Calculated properties

Crystal  Case  Method  Remark  Energy change on moving the solute from a substitutional site in bulk RhAl to the most stable segregation site [eV]
substitutional Al on the Rh site at the Σ3 (111)[1-10] symmetric tilt grain boundary of CsCl-type RhAl  Γ = 1/0.61 nm⁻² (antisite atoms)  RPBE  not checked against measurements; the antisite atom relaxes over 1 Å off that site  -1.70